DFT results

At the HISS level, the (010) Sr2Cu surface in Pnma (8.6 Å thick layer) (remark: doubtful: it includes the strain energy of another functional's geometry) shows a surface energy of 0.50 J/m2.
According to r2SCAN, LaCuRuGe2 in F222 has a volume of 18.6 Å³/atom.
According to HISS, La3Co3Bi in P6_3/m has a density of states within about 0.4 eV of the Fermi level of 0.420 states/eV per atom, a spin polarisation near the Fermi level of -25.22 % and a largest spin moment on one atom of 1.973 μB.
At the PBEsol level, S(O) (next to 1 Bi and 2 Ga) in GaBiO4 in Cmmm (1 out of 16) (remark: doubtful: two programs disagree under PBEsol) shows a substitution energy of 2.85 eV.
At the HSE06 level, neutral V(Bi) in ScBi2S4Br in C2/m (48-site supercell) shows a computed widest gap near the Fermi level of 1.468 eV, a computed gap between filled and empty levels of 0.934 eV and a net spin moment of the cell of 1 μB.
According to HSE06, As(Se) in MgCd2S2Se in Imm2 (1 out of 5) has a computed widest gap near the Fermi level of 1.125 eV, a computed gap between filled and empty levels of 1.125 eV, a net spin moment of the cell of 1 μB and a largest spin moment on one atom of 0.385 μB.
According to SevenNet-0 (machine-learned potential), the (10-10) SrPtIn surface in P-62m (6.6 Å thick layer) has a surface energy of 0.55 J/m2.
According to HSE12, the (110) surface of HfTa5Mo4 in P4/mmm (4.5 Å film) has a work function of 4.53 eV.
According to LDA, neutral S(Se) in Ag2HgGeS2Se2 in C2 (32-atom cell, μ_i = μ_i(pure element)) (remark: doubtful: it includes the strain energy of another functional's geometry) has a formation energy of -0.09 eV.
At the PET-OMAD-S+D3(BJ) (machine-learned potential) level, CoAsO4 in C2/m (remark: without LO-TO splitting) shows a highest zone-center phonon frequency of 662 cm-1.
At the PBEsol level, Sb substituting for Te in CsRbHgTe in F-43m (1 in 8) shows a net spin moment of the cell of 1 μB.
According to HSE06, Cd substituting for In in Ca2PdIn in P4/mmm (1 in 8) has a substitution energy of 0.21 eV.
According to LDA, Ca4In2O in I4_1/amd has a density of states within about 0.4 eV of the Fermi level of 0.339 states/eV per atom.
At the HSE06 level, the (0001) Ir3Al4 surface in R-3m (13.5 Å thick layer) shows a computed band gap of 0.00 eV.
At the PBEsol level, Sc3Pd12Sn in P4/mmm shows a density of states within about 0.4 eV of the Fermi level of 0.631 states/eV per atom.
According to rVV10, GeBi2S4 in R-3m has a mean electron effective mass of 0.22 m_e.